With r2SCAN, we obtain for an interstitial Nb atom (Nb_{i}) in Si (spin magnetic moments of 1 and 0 μB in charge states 0 and -1, respectively) (remark: such barriers missed their lab check, and real ones can be far lower) a classical activation energy for electron capture at charge 0, from the CC diagram of 0.02 eV, a Marcus activation energy for electron capture by the defect in charge state 0 of 0.02 eV and a Marcus-theory energy barrier to hole capture, initial charge -1 of 1.36 eV.
With DD-r2SCAN, we obtain for Ga on Al's site in alpha-Al2O3 (R-3c) (net spin 1 μB at charge +1 and 0 μB at charge 0) (remark: from an extrapolated curve; such barriers missed their lab check, and real ones can be far lower) a classical barrier for hole capture at charge state 0 (configuration-coordinate diagram) of 0.03 eV and a Marcus-theory energy barrier to hole capture, initial charge 0 of 0.04 eV.
With HSE06, we obtain for Re on Ga's site in InGaZnO4 (P2/m) (with its cations ordered, net spin 1 μB at charge +3 and 2 μB at charge +2) (remark: from an extrapolated curve; such barriers missed their lab check, and real ones can be far lower) a classical barrier for hole capture at charge state +2 (configuration-coordinate diagram) of 0.01 eV.
With r2SCAN, we obtain for a Rh-on-Si substitution (Rh_{Si}) in beta-Si3N4 (P63/m, #176) (spin-polarized, total moment 1 μB at charge state -2 and 0 μB at charge state -3, not the lowest-energy structure but a metastable one at charge state -2) (remark: one charge is never the lowest (negative U); the spin is unsure; a lower electronic state was found; the carrier changes its orbital on the way; one vibration describes it poorly; such barriers missed their lab check, and real ones can be far lower) a classical activation energy for electron capture at charge -2, from the CC diagram of 0.01 eV, a Marcus activation energy for electron capture by the defect in charge state -2 of 0.02 eV and a Marcus-theory energy barrier to hole capture, initial charge -3 of 0.94 eV.
Calculations on an interstitial Mo atom (Mo_{i}) in monoclinic HfO2 (spin magnetic moments of 1 and 2 μB in charge states +5 and +4, respectively) with HISS (remark: the spin is unsure; an unsure charge correction; the host also self-traps holes; such barriers missed their lab check, and real ones can be far lower) yield a classical barrier for hole capture at charge state +4 (configuration-coordinate diagram) of 0.08 eV and a Marcus-theory energy barrier to hole capture, initial charge +4 of 0.07 eV.
With DD-r2SCAN, we obtain for a Pd-on-Si substitution (Pd_{Si}) in 4H-SiC (P63mc, #186) (at the h site of Si, total magnetic moment 0 μ_B for q = +2 and 1 μ_B for q = +1) (remark: such barriers missed their lab check, and real ones can be far lower) a classical barrier for hole capture at charge state +1 (configuration-coordinate diagram) of 0.04 eV and a Marcus-theory energy barrier to hole capture, initial charge +1 of 0.03 eV.
With r2SCAN, we obtain for an interstitial Ir atom (Ir_{i}) in α-quartz SiO2 (P3221, #154) (spin-polarized, total moment 0 μB at charge state -1 and 1 μB at charge state -2, not the lowest-energy structure but a metastable one at charge state -2) (remark: one vibration describes it poorly; one charge would lose its carrier to a band; such barriers missed their lab check, and real ones can be far lower) a classical activation energy for electron capture at charge -1, from the CC diagram of 0.87 eV.
With r2SCAN, we obtain for a K-on-Ga substitution (K_{Ga}) in GaN (spin magnetic moments of 1 and 0 μB in charge states -1 and -2, respectively) (remark: such barriers missed their lab check, and real ones can be far lower) a classical activation energy for electron capture at charge -1, from the CC diagram of 0.15 eV, a Marcus activation energy for electron capture by the defect in charge state -1 of 0.34 eV and a Marcus-theory energy barrier to hole capture, initial charge -2 of 0.26 eV.
Calculations on S on O's site in monoclinic ZrO2 (P21/c) (on the O site with 3 Zr neighbours at a mean 2.09 Å, net spin 1 μB at charge +1 and 0 μB at charge 0) with HSE06 (remark: it has rearranged away from the named sites; one charge is never the lowest (negative U); the host also self-traps holes; such barriers missed their lab check, and real ones can be far lower) yield a classical barrier for hole capture at charge state 0 (configuration-coordinate diagram) of 0.15 eV and a Marcus-theory energy barrier to hole capture, initial charge 0 of 0.03 eV.
With r2SCAN, we obtain for a Te-on-O substitution (Te_{O}) in beta-Ga2O3 (O site surrounded by 4 Ga atoms averaging 2.01 Å away, m_tot(q = +6) = 0 μB, m_tot(q = +5) = 1 μB, q = +5 not in its ground-state configuration) (remark: it has rearranged away from the named sites; the same atoms are lower as another defect; one charge is never the lowest (negative U); an unsure charge correction; the host also self-traps holes; such barriers missed their lab check, and real ones can be far lower) a classical barrier for hole capture at charge state +5 (configuration-coordinate diagram) of 0.15 eV.
Calculations on Fe on In's site in bixbyite In2O3 (Ia-3) (on the In site with 6 O neighbours at a mean 2.19 Å, net spin 4 μB at charge +1 and 5 μB at charge 0) with DD-r2SCAN (remark: such barriers missed their lab check, and real ones can be far lower) yield a classical activation energy for electron capture at charge +1, from the CC diagram of 0.39 eV and a Marcus activation energy for electron capture by the defect in charge state +1 of 0.79 eV.
With HSE06, we obtain for a Pt-on-Hf substitution (Pt_{Hf}) in monoclinic HfZrO4 (Pc, #7) (spin-polarized, total moment 1 μB at charge state -1 and 0 μB at charge state -2, not the lowest-energy structure but a metastable one at charge state -2) (remark: one vibration describes it poorly; the host also self-traps holes; such barriers missed their lab check, and real ones can be far lower) a classical barrier for hole capture at charge state -2 (configuration-coordinate diagram) of 1.19 eV and a Marcus-theory energy barrier to hole capture, initial charge -2 of 0.47 eV.